Simulation summary

GW (G0W0@HSE06) predicts that neutral V_C in YC3O6H3 (R3m) (26 atoms per supercell) has a calculated largest Eg near the Fermi energy of 4.533 eV and a calculated HOMO-LUMO energy gap ΔEHL of 4.533 eV. HSE06 hybrid DFT predicts that neutral V_O (next to 3 Bi) in AgBi2O3F (P2_1/m) (28 atoms per supercell) has a calculated largest Eg near the Fermi energy of 1.564 eV and a calculated HOMO-LUMO energy gap ΔEHL of 1.564 eV. HSE06 hybrid DFT predicts that a sheet of In6Ga2TeSe7 has a calculated largest Eg near the Fermi energy of 2.291 eV and a calculated HOMO-LUMO energy gap ΔEHL of 2.291 eV. revM06 predicts that Zr2SnSiTe2 (P-4m2) (remark: doubtful) has a calculated largest Eg near the Fermi energy of 1.450 eV and a calculated HOMO-LUMO energy gap ΔEHL of 1.450 eV.